r2SCAN+rVV10 run on monoclinic Zn5(NO3)2(OH)8·2H2O (C2/m), (110) face finished: γ_surf = 0.46 J m-2